DFT results

compound; system; method; remark; minimum principal static relative permittivity; second-largest eigenvalue of the total (electronic + ionic) dielectric tensor; static relative permittivity εr (maximum principal value)
rutile TiO2 with 1 Lu for Ti and 1 interstitial H in 16 formula units; lowest arrangement found, stress-free, space group P1, the ideal rutile cell's axes a ≤ b, single domain at 0 K and fixed strain; DFT-PBEsol; "the same calculation in r2SCAN+rVV10 missed its lab check; the rutile cell can't hold a distortion that may lower it; the cell is polar, so this may be a frozen ferroelectric's response; undoped rutile TiO2 comes out much too soft"; 157; 208; 331